DFT results

InGa3Al2N6 [P31m], (10-10) surface, 4.8 Å film by r2SCAN -> valence band maximum below the vacuum level 5.84 eV
CdCoOS, (100) film, about 11 Å thick (on the ordered crystal's own axes), with Pb for the outermost Cd by HSE06 -> valence band maximum below the vacuum level 4.94 eV
(100)-oriented tetragonal ordered ZnSn0.5Si0.5As2 surface [I-42m, no. 121], film thickness 8.5 Å by r2SCAN -> valence band maximum below the vacuum level 5.12 eV
(001)-oriented monoclinic SnMgSi2O6 surface [C2/c, no. 15], film thickness 5.1 Å by r2SCAN -> valence band maximum below the vacuum level 7.06 eV
(100)-oriented orthorhombic GaZn2NO2 surface [Cmc21, no. 36], film thickness 9.6 Å by PBEsol -> valence band maximum below the vacuum level 5.72 eV
(010)-oriented orthorhombic ordered Mg0.5Zn0.5Te surface [Pna21, no. 33], film thickness 4.4 Å by HSE06 -> valence band maximum below the vacuum level 6.39 eV
(010)-oriented monoclinic LaSbP2 surface [Cm, no. 8], film thickness 4.0 Å by LAK -> valence band maximum below the vacuum level 5.51 eV
(010)-oriented orthorhombic TiSiC2 surface [Pmc21, no. 26], film thickness 11.9 Å by SCAN -> valence band maximum below the vacuum level 3.74 eV
TmVO4 [I41/amd], (100) surface, 7.1 Å film by HSE06 -> valence band maximum below the vacuum level 8.49 eV
(001)-oriented orthorhombic NiBaGe surface [Cmce, no. 64], film thickness 3.9 Å by HSE06 (remark: doubtful: this k-mesh is coarse for a metal) -> valence band maximum below the vacuum level 4.51 eV
(001)-oriented monoclinic V2Al2O7 surface [C2/c, no. 15], film thickness 9.7 Å by r2SCAN+D3(BJ)-ATM -> valence band maximum below the vacuum level 5.54 eV
(100)-oriented orthorhombic CuLaO3 surface [Pbcm, no. 57], film thickness 8.0 Å by vdW-DF-C09 -> valence band maximum below the vacuum level 5.02 eV